Computed values

## p(2×2) asymmetric-dimer model of clean Si(100), one impact of a neutral 25 eV H atom, incident along the normal, aimed at a point 0.1 Å from the highest Si atom, on a line that passes 0.10 Å from Si at the top and 1.82 Å from Si 1.4 Å below the top, slab at 0 K
RPBE molecular dynamics results
remark: not checked against measurements; the pseudopotentials make the closest collision's repulsion too low; one trajectory, not a mean
kinetic energy of the scattered H: 21.44 eV
E_f/E_i of the scattered H: 85.8 %

## the gas-phase dissociation MnO3 → MnO2 + O
B2GP-PLYP-D3(BJ)//ωB97X-D3(BJ) results
remark: not checked against measurements; the double hybrid and the other functionals disagree; spin-contaminated
ΔE_diss(0 K): 6.39 eV